DFT results

PBEsol run on Li2RbAsBr6 [R-3] finished: atomic volume = 31 Å³ per atom
r2SCAN run on W8Al3C [P422] finished: atomic volume = 14 Å³ per atom